First-principles data

When hexagonal WMo2Hf3N6 (P-62m) is calculated with DFT-PBE (remark: doubtful: it includes the strain energy of another functional's geometry), the energy of mixing from HfWN2 and HfMoN2 in the P-6m2 structure is -0.574 meV/atom.